hexagonal HgScHf$_{2}$N$_{2}$(0001) surface in No. 194
functional: r²SCAN
surface energy γ: 1.88 J/m^2